* HfO₂ (amorphous, bare surface), reaction [C2H6N]* + Ru(tmm)(CO)3 → [C2H6N]Ru(tmm)(CO)2* + CO (Ru(tmm)(CO)3 = tricarbonyl(trimethylenemethane)ruthenium) at a full inhibitor layer of (dimethylamino)trimethylsilane (bound by SiMe3(NMe2) → SiC3H9* + C2H6N*; 0.8 per nm²), supercell area 1.19 nm², p_gas = 10 Pa: transition-state theory on ωB97M-V//r2SCAN+rVV10 (remark: not checked against measurements; an unconfirmed saddle; one patch of a glass that a learned potential made; with estimated vibrations) log10 of the rate constant of the reaction from the adsorbed state in s⁻¹ (250 °C) -7.9